Calculated properties

At the DFT-r2SCAN level, AgSeO4 (No. 15) shows a magnetisation of 0.13 T.

According to DFT-r2SCAN, Y8CuZn2 (No. 12) has a magnetisation of 0.029 T and a spin polarisation at Fermi level of -1 %.

At the DFT-r2SCAN level, VFeCoSn (No. 216) shows a magnetisation of 0.46 T and a spin polarisation at Fermi level of 1 %.

According to r2SCAN+U, Cu3Ni2RhO6 (No. 12) has a magnetisation of 0.18 T and a spin polarisation at Fermi level of 100 %.

At the DFT-r2SCAN level, CrNi3Pt (No. 12) shows a magnetisation of 0.41 T and a spin polarisation at Fermi level of -46 %.

At the DFT-r2SCAN level, FePd4Cu5 (No. 123) shows a magnetisation of 0.31 T and a spin polarisation at Fermi level of -33 %.

According to DFT-r2SCAN, Sc5Mg5Ag2 (No. 12) has a magnetisation of 0.068 T and a spin polarisation at Fermi level of 17 %.

According to DFT-r2SCAN, Hf3Zr3FeTe2 (No. 189) has a magnetisation of 0.090 T and a spin polarisation at Fermi level of -7 %.